Simulation summary

- MgCd2Te3 (P3m1), +1.2% uniaxial strain along [11-20]: DFT (PBEsol) CBM effective mass 0.09 m₀
- Ga3B3N5As (Cm, no. 8), lattice parameters set to Al3B3N5As values: DFT (PBEsol) CBM effective mass 0.69 m₀
- Zn2SnGeO6 (C2/m), +2% uniaxial strain along [001], other dimensions held: r2SCAN meta-GGA CBM effective mass 0.24 m₀
- GaB3N2P2 (R3m, no. 160): rev-vdW-DF2 CBM effective mass 0.51 m₀
- WSSe (P-6m2, no. 187): PBE+D3(BJ) (remark: doubtful) CBM effective mass 0.44 m₀
- ordered Mg2Sn0.5Si0.5O4 (F-43m, no. 216), +3% equibiaxial strain in (001), other strain components zero: PBE+D3(BJ) CBM effective mass 0.30 m₀
- spinel Sn3N4, at 3 gigapascals: DFT (PBE) CBM effective mass 0.08 m₀
- MgTiO3 (I4/mcm, no. 140): PBE+U (remark: doubtful) CBM effective mass 0.95 m₀
- MgZnSiO4 (I2_12_12_1, no. 24), [010], [100] shear strain component = +3%: PBEsol+D3 CBM effective mass 0.37 m₀
- TaNbO5 (Pmc2_1, no. 26), +0.75% uniaxial deformation along [010]: AM05 (remark: doubtful) CBM effective mass 0.72 m₀
- KAs4O6I (P6/mmm, no. 191), +1.5% equibiaxial strain in (0001), other strain components zero: SCAN CBM effective mass 0.36 m₀
- AgGaAsCl (I212121): rSCAN CBM effective mass 0.13 m₀
- Al3BP4 (R3m), on the lattice of Al3BAs4: DFT-LDA CBM effective mass 0.18 m₀
- Hf3SnO8 (Fmm2): DFT (PBEsol) CBM effective mass 0.68 m₀
- PbSe2O5 (P2_1/c, no. 14): DFT (PBEsol) (remark: doubtful) CBM effective mass 1.93 m₀
- KNaTiO3 (C2/c), -3% uniaxial strain along [010]: DFT (PBE) CBM effective mass 3.12 m₀
- Rb6AuCuO2 (P-6m2, no. 187): PBE+D3(BJ) (remark: doubtful) CBM effective mass 0.58 m₀
- SnGeSe2, sheet, +1.2% biaxial strain in its plane: PW91 (remark: doubtful: the k-points may have missed a band edge, or a crossing of bands) CBM effective mass 0.48 m₀
- La2YAl3O9 (P-3m1, no. 164), -0.8% uniaxial deformation along [11-20]: r2SCAN+D3(BJ)-ATM CBM effective mass 0.52 m₀
- ordered MgSn0.5Si0.5N2 (I-4, no. 82): DFT (PBEsol) CBM effective mass 0.26 m₀
- ordered Mg0.5Zn0.5S0.625Se0.375 (R3m, no. 160): DFT (PBE) CBM effective mass 0.18 m₀
- zinc-blende InP (F-43m), +1% uniaxial strain along [111]: r2SCAN+rVV10 CBM effective mass 0.08 m₀; vs lab value: unstrained InP (F-43m): electron mass 0.077 m_e (at Γ)
- MoSe2, free-standing 2D crystal: GFN1-xTB (tight binding) CBM effective mass 0.59 m₀
- Cs3TaO8 (I-42m, no. 121), +3% equibiaxial strain in (110), other strain components zero: DFT-LDA CBM effective mass 1.09 m₀
- CdZnS2 (P3m1), -0.75% uniaxial strain along [1-100]: WC CBM effective mass 0.13 m₀
- TaNb2AsO10 (P4mm, no. 99): DFT (PBEsol) CBM effective mass 0.38 m₀
- LiAgCl2 (R-3m), -1% uniaxial strain along [0001]: DFT (PBE) CBM effective mass 0.39 m₀
- ordered Sr0.5Ca0.5SnO3 (P4/mmm, no. 123): DFT (PBE) CBM effective mass 0.21 m₀
- Ruddlesden–Popper KLaTiO4, +1.6% equibiaxial strain in (001), other strain components zero: DFT-LDA CBM effective mass 0.79 m₀
- LaPb2TaO6 (C2/m, no. 12): DFT (PBE) CBM effective mass 0.37 m₀
- ilmenite CdTiO3 (R-3, no. 148): DFT (PBE) CBM effective mass 2.19 m₀
- ordered Ge0.5Si0.5O2 (P2_1/c, no. 14), ε = +2% along [001], all other strain components zero: DFT (PBE) CBM effective mass 0.32 m₀